gaseous SiF3(OAc) (name: (acetato)trifluorosilane) was studied in ωB97X-D3(BJ), where its maximum F–Si–O valence angle equals 158 degrees and its O–Si–O interatomic angle equals 52 degrees.